First-principles data

Crystal & System & Method & Remark & Reaction energy for chemisorption from the gas, with reaction at the surface (negative = exothermic) [eV] \\
\hline
SiH2(NHtBu)2 adsorbed on bare monoclinic HfO2(-111) & coverage 0.76 per nm², reacted: split into SiC4H12N (on Hf and O) and C4H10N (on Hf), 1 Si-N bond opened & ωB97M-V//r2SCAN+rVV10 & not checked against measurements; other products may be lower & -2.85 \\
HfBr4 on Si(100)-(2×1) with each dimer atom capped by a single Cl & coverage 0.85 per nm², reacted: split into HfClBr3 (with Cl from the surface, unbound) and Br (on Si), 1 Br-Hf bond opened & RPBE-D3//r2SCAN+rVV10 & not checked against measurements; other products may be lower & -0.41 \\
benzaldehyde adsorbed on dried amorphous SiO2, with strained, exposed Si and 1.4 free OH per nm² & coverage 0.69 per nm², reacted: its O on 1 Si, 1 of its C on 1 O, inserted into a surface bond, and in the surface 1 Si-O bond opened & RPBE-D3//r2SCAN+rVV10 & the same calculation in r2SCAN+rVV10 missed its lab check; one small patch, and a learned potential made the glass; the surface is metastable, as it has a lower form; other products may be lower & -1.59 \\